First-principles data

## KFeNiP2 (space group P4/nmm)
r2SCAN meta-GGA results
volume: 19.0 Å^3/atom